Calculated properties

| Crystal | Functional | Remark | Result |
|---|---|---|---|
| amorphous tin gallium indium oxide (Ga/(Sn+Ga+In) = 0.25, In/(Sn+Ga+In) = 0.22) | r2SCAN | a learned potential made the glass | total dielectric constant (electronic + ionic) 14.1 |
| amorphous zirconium lanthanum hafnium oxynitride (Zr₀.₆₁La₀.₂₄Hf₀.₁₅O₀.₇₈₈N₀.₇₂₈) | r2SCAN with HSE06's shift | a learned potential made the glass | calculated Tauc optical gap 3.06 eV; n(633 nm) 2.499 |
| amorphous Si78Sr16Na6 oxide | r2SCAN | a learned potential made the glass | total dielectric constant (electronic + ionic) 5.78 |
| amorphous Co49Fe30B21 | r2SCAN | a learned potential made the glass | density 7.911 g/cm3; average atomic coordination 12.1; bond length (mean) 2.428 angstrom; E_form 0.0140 eV per atom |
| amorphous In₀.₄₃Ge₀.₂₂Sn₀.₁₉Si₀.₁₆O₁.₇₈ | r2SCAN | a learned potential made the glass | total dielectric constant (electronic + ionic) 11.8 |
| amorphous zirconium hafnium aluminum oxynitride (Zr₀.₆₁Hf₀.₂₃Al₀.₁₆O₁.₀₆₂N₀.₅₇₂) | r2SCAN | a learned potential made the glass | total dielectric constant (electronic + ionic) 24.8 |
| amorphous silicon oxynitride (SiO₀.₂₇N₁.₁₅₃) | r2SCAN+rVV10 | a learned potential made the glass | density 2.997 g/cm3; Young's modulus 238 GPa; avg. CN of cations 4.02; bond length (mean) 1.725 angstrom; E_form -1.38 eV per atom |
| amorphous Si₀.₄₅Al₀.₂₈Sr₀.₂₇O₁.₅₉ | r2SCAN | a learned potential made the glass | E_form -3.123 eV per atom |
| amorphous CH (atomic ratio C:H = 68:32, density 1.914 g/cm³) | r2SCAN+rVV10 | a learned potential made the glass | Young's modulus 149 GPa; average atomic coordination 3.22; bond length (mean) 1.445 angstrom; E_form 0.229 eV per atom; pressure (−Tr(σ)/3) 4.8 GPa |
| amorphous zirconium hafnium oxide (Zr₀.₆₅Hf₀.₃₅O₂) | r2SCAN+rVV10 | a learned potential made the glass | density 6.902 g/cm3; Young's modulus 140 GPa; avg. CN of cations 6.51; bond length (mean) 2.121 angstrom; E_form -3.68 eV per atom |
| amorphous Sn64Ga36 oxide | r2SCAN | a learned potential made the glass | total dielectric constant (electronic + ionic) 13.8 |
| amorphous Te₀.₆₆Si₀.₂₁Sb₀.₁₃ | r2SCAN+rVV10 | a learned potential made the glass | density 4.924 g/cm3; Young's modulus 18.6 GPa; average atomic coordination 2.63; bond length (mean) 2.662 angstrom; E_form 0.0158 eV per atom |